We ran DFT-PBEsol on Pt₂IBr₃ in P1, #1 and found that its mean electron effective mass is 0.68 electron masses. When Ag₂LiSO₄F in P4̄2m, #111 is calculated with DFT-PBEsol, the mean electron effective mass is 0.48 electron masses.